| compound | space group | case | theory | remark | E_surf [J/m^2] | observed |
|---|---|---|---|---|---|---|
| NiCo2Se4 (010) surface | C2/m, monoclinic | 8.9 Å film | PET-OMat-S (machine-learned potential) | - | 0.53 | - |
| Hf6Zn7 (10-11) surface | R-3m, rhombohedral | 4.4 Å film | vdW-DF3-opt2 | doubtful: it includes the strain energy of another functional's geometry | 1.93 | - |
| Sr2Bi2O2Te3 (010) surface | C2/m, monoclinic | 8.5 Å film | r2SCAN+D4 | - | 0.57 | - |
| Y2RhSn (100) surface | P21/m, monoclinic | 5.8 Å film | HISS | doubtful: it includes the strain energy of another functional's geometry | 1.11 | - |
| Ag3Cu (0001) surface | P63/mmc, hexagonal | 9.1 Å film | PBEsol | - | 1.05 | - |
| TiO2 | Pnma | (001) surface, 4.5 Å film | MACE-MPA-0 (machine-learned potential) | doubtful | 0.86 | TiO2 (rutile, P42/mnm): mean surface energy 2.2 J/m² (anhydrous surface) |
| YInBi2 (110) surface | P4/mmm, tetragonal | 8.8 Å film | PET-OMat-S (machine-learned potential) | - | 0.42 | - |
| Y2IrNi (100) surface | P21/m, monoclinic | 10.4 Å film | LDA | doubtful: it includes the strain energy of another functional's geometry | 1.32 | - |